First-principles data

- HfZr$_2$Pd$_5$ intermetallic (Pbam, no. 55): r2SCAN enthalpy of formation -0.71 eV/atom
- Fr2Li2GeO4 (P-1): r2SCAN enthalpy of formation -1.92 eV/atom
- K$_2$CaZnBi$_2$ intermetallic (Ibam, no. 72): r²SCAN+rVV10 enthalpy of formation -0.59 eV/atom
- Mn$_3$VCl$_8$ (manganese vanadium chloride) (R$\bar{3}$m, no. 166): r²SCAN+U+rVV10 enthalpy of formation -1.63 eV/atom
- Bi$_2$NpO$_6$ (bismuth neptunium oxide) (Pnnm, no. 58): r²SCAN+U enthalpy of formation -2.05 eV/atom
- DyMgSn intermetallic (I4/mmm, no. 139): r2SCAN enthalpy of formation -0.67 eV/atom
- La$_2$MgNbO$_6$ (lanthanum magnesium niobium oxide) (P2$_1$/c, no. 14): r2SCAN enthalpy of formation -3.34 eV/atom
- zinc thioindate (P$\bar{4}$2m, no. 111): r2SCAN enthalpy of formation -0.81 eV/atom
- La$_4$Mg$_3$Pd intermetallic (P4/mmm, no. 123): r2SCAN enthalpy of formation -0.28 eV/atom
- CaRhPtGa$_2$ intermetallic (P4/nmm, no. 129): r2SCAN enthalpy of formation -0.89 eV/atom
- CaNbO3 (P-1): r2SCAN enthalpy of formation -3.02 eV/atom
- BaLa$_5$Se$_8$ (barium lanthanum selenide) (I$\bar{4}$, no. 82): r²SCAN+rVV10 enthalpy of formation -2.35 eV/atom
- Li$_4$CeSm$_3$S$_8$ (lithium cerium samarium sulfide) (R$\bar{3}$m, no. 166): r2SCAN enthalpy of formation -2.07 eV/atom
- SmYGeBr2 (P3m1): r²SCAN+rVV10 enthalpy of formation -1.69 eV/atom
- YAgCdCl$_6$ (yttrium silver cadmium chloride) (P$\bar{3}$1c, no. 163): r²SCAN+rVV10 enthalpy of formation -1.81 eV/atom
- Rb$_3$Ce$_3$ZrSe$_8$ (rubidium cerium zirconium selenide) (R$\bar{3}$m, no. 166): r²SCAN+rVV10 enthalpy of formation -1.91 eV/atom
- Sr$_2$MgPt$_3$As$_4$ (strontium magnesium platinum arsenide) (P$\bar{4}$m2, no. 115): r2SCAN enthalpy of formation -0.91 eV/atom
- Ni$_5$Sb (nickel antimonide) (Cmme, no. 67): r2SCAN enthalpy of formation -0.03 eV/atom
- Ag$_2$Tl$_2$TeS$_4$ (C2/m, no. 12): r2SCAN enthalpy of formation -0.17 eV/atom
- Am$_2$(C$_2$O$_4$)$_3$·6H$_2$O (P$\bar{1}$, no. 2): r²SCAN+rVV10 enthalpy of formation -1.46 eV/atom
- BaMg$_6$Zn$_2$ intermetallic (P4/mmm, no. 123): r2SCAN enthalpy of formation -0.10 eV/atom
- Y3AuGa3Ge2 (P-62m): r2SCAN enthalpy of formation -0.74 eV/atom
- La$_4$Cu$_2$N (lanthanum copper nitride) (I4/mmm, no. 139): r2SCAN enthalpy of formation -0.48 eV/atom
- thulium trinitrate (P2$_1$/c, no. 14): r²SCAN+rVV10 enthalpy of formation -1.10 eV/atom